{"formula": "4H-SiC", "case": "interstitial Ta (Ta_i), 4H polytype, charge +2, spin 1/2, about Cs symmetry, nucleus: C with 4 Si at 1.84 to 1.89 Å, 3.96 Å from the atom with the most spin, mean of 2 alike", "xc": "r²SCAN on HSE06 geometries", "Voronoi spin population of the atom [electrons]": 0.014}
{"formula": "zinc blende GaAs", "case": "N-on-As substitution neighboring a Si-on-Ga substitution (N_As–Si_Ga), charge 0, spin 1/2, about Cs symmetry, nucleus: Si with 1 N at 1.83 Å and 3 As at 2.45 to 2.46 Å, part of the defect and with the most spin", "xc": "r²SCAN on HSE06 geometries", "remark": "this charge is never the stable one; probably depends on the cell's size", "Voronoi spin population of the atom [electrons]": 0.098}
{"formula": "zinc blende Si0.5Ge0.5", "case": "Pt-on-Si substitution (Pt_Si), an ordered alloy, charge +1, spin 1/2, about C3v symmetry, nucleus: Pt with 4 Ge at 2.42 to 2.43 Å, part of the defect and with the most spin", "xc": "PBEsol on HSE06 geometries", "remark": "sensitive to the k-mesh", "Voronoi spin population of the atom [electrons]": 0.180}
{"formula": "monoclinic HfO2", "sg": "P21/c", "case": "Lu on Hf's site, charge 0, spin 1/2, about C1 symmetry, nucleus: Hf with 7 O at 2.04 to 2.20 Å, 2.11 Å from the atom with the most spin", "xc": "HSE", "remark": "a lower, rearranged state exists", "Voronoi spin population of the atom [electrons]": -0.015, "site-projected net spin of s character (PAW sphere) [electrons]": -0.001, "p-projected spin magnetization within the atom's PAW sphere [electrons]": -0.001, "atomic d spin population ρ_d (PAW sphere) [electrons]": -0.016}
{"formula": "α-Al2O3", "sg": "R-3c", "case": "Ag on Al's site, charge -1, spin 1/2, about C1 symmetry, nucleus: Ag with 6 O at 2.02 to 2.31 Å, part of the defect and with the most spin", "xc": "HSE", "Voronoi spin population of the atom [electrons]": 0.541, "site-projected net spin of s character (PAW sphere) [electrons]": -0.003, "p-projected spin magnetization within the atom's PAW sphere [electrons]": -0.002, "atomic d spin population ρ_d (PAW sphere) [electrons]": 0.551}
{"formula": "HfZrO4", "sg": "Pc", "case": "W on Hf's site next to interstitial H, polar orthorhombic phase, Hf and Zr in alternate (001) planes, charge -1, spin 1, about C1 symmetry, nucleus: Zr with 7 O at 2.04 to 2.26 Å, 3.41 Å from the atom with the most spin", "xc": "PBEsol on HSE06 geometries", "Voronoi spin population of the atom [electrons]": 0.012}
{"formula": "cubic diamond (C)", "case": "Au substitutional (Au_C), charge 0, spin 3/2, about Td symmetry, nucleus: Au with 4 C at 1.91 Å, part of the defect and with the most spin", "xc": "r²SCAN on HSE06 geometries", "Voronoi spin population of the atom [electrons]": 0.616}
{"formula": "zinc blende GaP", "case": "Cd-on-Ga substitution neighboring the P vacancy (Cd_Ga–V_P), charge +1, spin 1/2, about Cs symmetry, nucleus: Ga with 3 P at 2.32 Å, with the most spin, mean of 2 alike", "xc": "HSE", "remark": "this charge is never the stable one", "Voronoi spin population of the atom [electrons]": 0.194, "site-projected net spin of s character (PAW sphere) [electrons]": 0.007, "p-projected spin magnetization within the atom's PAW sphere [electrons]": 0.082, "atomic d spin population ρ_d (PAW sphere) [electrons]": 0.002}
{"formula": "Si-I", "case": "Au substitutional neighboring interstitial Li (Au_Si–Li_i), charge +1, spin 3/2, about C3v symmetry, nucleus: Si with 3 Si at 2.35 to 2.38 Å, 1 Au at 2.47 Å and 1 Li at 2.77 Å, 2.47 Å from the atom with the most spin, mean of 3 alike", "xc": "DD-PBE0 on HSE06 geometries", "remark": "the ground state is unsure", "Voronoi spin population of the atom [electrons]": 0.245}
{"formula": "zinc blende InP", "case": "O-on-P substitution neighboring the In vacancy (O_P–V_In), charge -1, spin 1/2, about Cs symmetry, nucleus: In with 4 P at 2.55 to 2.57 Å, 2.55 Å from the atom with the most spin", "xc": "DD-PBE0 on HSE06 geometries", "Voronoi spin population of the atom [electrons]": 0.003}
{"formula": "sinoite (Si2N2O)", "case": "Sc-on-Si substitution (Sc_Si), charge 0, spin 1/2, about C1 symmetry, nucleus: Si with 1 O at 1.61 Å and 3 N at 1.71 to 1.75 Å, 1.75 Å from the atom with the most spin", "xc": "r²SCAN on HSE06 geometries", "Voronoi spin population of the atom [electrons]": -0.007}
{"formula": "monoclinic ZrO2", "sg": "P2_1/c, No. 14", "case": "Sc-on-Zr substitution neighboring the O vacancy (Sc_Zr–V_O), charge 0, spin 1/2, on the O site with 3 Zr at a mean 2.09 Å, about C1 symmetry, nucleus: Zr with 7 O at 2.06 to 2.27 Å, 3.4 Å from the atom with the most spin", "xc": "DD-PBE0 on HSE06 geometries", "Voronoi spin population of the atom [electrons]": 0.007}